Simulation summary

hexagonal close-packed Os(10-11) on cubic MgAl2O4(111) was studied in r2SCAN+rVV10, where its shortest interfacial contact distance equals 2.16 Å and its interface dipole equals 3.96 eV.

α-Al(100) on tetragonal Cu2ZnSiTe4(001) was studied in r2SCAN+rVV10, where its shortest interfacial contact distance equals 2.45 Å and its interface dipole equals 0.0456 eV.

Within r2SCAN+rVV10, Fddd TiSi2(111) on P-3m1 SrMg2As2(0001), fit 4 is found to have a shortest interfacial contact distance of 2.51 Å and an interface dipole of 1.45 eV.

Within r2SCAN+rVV10, cubic Ca(111) on rhombohedral Bi2Te2S(0001) is found to have a shortest interfacial contact distance of 2.62 Å and an interface dipole of -1.20 eV.

tetragonal ZrH2(101) on cubic InAs(110), coincidence cell 2 was studied in r2SCAN+rVV10, where its shortest interfacial contact distance equals 2.57 Å and its interface dipole equals -0.430 eV.

Within r2SCAN+rVV10, body-centered cubic Li(110) on trigonal Sb2Te(0001), coincidence cell 2 is found to have a shortest interfacial contact distance of 2.66 Å and a ΔΦ (Li relative to Sb2Te) of -1.08 eV.

Within r2SCAN+rVV10, trigonal Sb2Te(0001) on tetragonal Bi2O2Te(101) is found to have a shortest interfacial contact distance of 3.36 Å and an interface dipole of 0.486 eV.

Within r2SCAN+rVV10, orthorhombic Ca3SiO(100) on cubic C(111) is found to have a shortest interfacial contact distance of 1.96 Å.